SrY₂Ga₂O₅S₂ (I4/mmm), (001)-oriented surface
functional: r2SCAN+rVV10
ionisation energy: 6.93 eV

ZnTa2O6 (P-3), (0001) surface
functional: r²SCAN
ionisation energy: 7.85 eV

Ga₂Ge₂O₇ (P1̄), (010)-oriented surface
functional: r²SCAN
ionisation energy: 8.00 eV

KBiTe2 (R-3m), (10-14) surface
functional: r2SCAN+rVV10
ionisation energy: 4.85 eV

Zn2TiSnN4 (Pmn21), (010) surface
functional: r²SCAN
ionisation energy: 5.82 eV

Sr₂O(O₂) (I4₁/amd), (001)-oriented surface
functional: r²SCAN
ionisation energy: 4.25 eV

CuMg4O5 (Pnnm), (510) surface
functional: r²SCAN
ionisation energy: 4.17 eV

Rb₂BaSiO₄ (C2/m), (111̄)-oriented surface
functional: LDA
ionisation energy: 3.71 eV